Q: What does MACE-MPA-0 (machine-learned potential) give for KNaS in P6_3/mmc?
A: The Voigt–Reuss–Hill shear modulus is 15.53 GPa, the modulus of elasticity (Hill average) is 38.11 GPa, the elastic stiffness constant C11 is 56.46 GPa, the elastic stiffness constant C12 is 21.75 GPa, the elastic stiffness constant C13 is 13.14 GPa and the elastic stiffness constant C33 is 23.74 GPa.